Simulation summary

According to r2SCAN meta-GGA, Cs1 F6 K1 Mg2 in Pm3̄m, no. 221 has a volume of 13.7 Å³ per atom.